{"compound": "cluster of 6 Ag atoms on W(110)", "system": "adsorption only, no surface reaction", "method": "GGA-PBEsol", "remark": "the same calculation in r2SCAN+rVV10 missed its lab check", "energy of the heaped or upright form less the flat-lying form [eV]": 0.87}
{"compound": "monoclinic hafnia", "system": "(Sr_{Hf} + H_{i}) complex, net spin moment: 0 μB for charge +1, 1 μB for charge 0", "method": "DD-r²SCAN", "remark": "one charge is never the lowest (negative U); the host also self-traps holes; such values missed their lab check", "vertical photoionisation energy for hole release from charge state +1 [eV]": 5.68}